Formula & Case & Theory & Remark & Closest P-N separation at the solute atom [angstrom] & Bader charge of the P solute [e] & Voronoi atomic volume of segregated P [Å3] \\
\hline
P segregant at the N-terminated Cu(111)/TiN(111) coincidence interface & minimum-energy site, areal solute density 1/0.66 nm⁻², commensurate 4:3 surface cells, θ = 30°, ε(TiN) = -2.4%, -2.4% & r²SCAN & an idealized interface, with no sites tried inside the TiN & 1.72 & 0.30 & 10.2 \\